First-principles data

- Mn3Ir (space group P63/mmc): MACE-MPA-0 (machine-learned potential) V/N 11.8 Å³/atom
- InGa2Al3Te6, 2D slab: PBE lattice parameter a 7.217 angstrom, vertical distance between the top and bottom atoms 5.143 angstrom
- BaSrZrTiO6 (space group F-43m): PBE E_form -3.20 eV atom⁻¹
- TiTaAl4 (space group Amm2), (010) surface plane, 5.8 Å thick film: optB88-vdW average DOS within approximately ±0.2 eV of the Fermi level 0.589 states/eV per atom